DFT results

[r2SCAN] Rb4IrO4 (C2/m, #12): largest spin moment on one atom = 1.361 μB
[r2SCAN+SOC] Rh6SnSb (Fm-3m, #225), In at the Sn position (In_Sn), 1-in-4 replacement: density of states within about 0.4 eV of the Fermi level = 0.922 states/eV per atom
[r2SCAN+D3(BJ)] La3Ir (Pnma), (100) surface, 11.0 Å film: surface energy = 1.2 J/m²
[PBEsol] (100)-oriented V4WRu surface (Cmmm, #65), t_film = 10.5 Å: density of states within about 0.2 eV of the Fermi level = 0.858 states/eV per atom
[r2SCAN] Ba4IrCuZn2 (P-6m2, #187): formation energy = -0.2 eV per atom
[PBEsol+DMFT] Sc2Mn3Fe (P6_3/mmc, #194), neutral antisite Mn on the Fe sublattice (Mn_Fe), supercell size: 36 atoms: largest lasting moment of a d shell in the paramagnet = 1.657 μB, largest instantaneous moment of a d shell = 2.603 μB
[HSE06] ordered Mg4SnSe2.5S0.5Te2 (Pm, #6): calculated band gap = 0.8 eV
[r2SCAN] FeIr2Rh (I4/mmm), (100) surface, 7.6 Å film: mean distance to the nearest neighbour = 2.614 Å, distance between the film's outermost nuclei = 5.633 Å, shortest distance between two atoms = 2.603 Å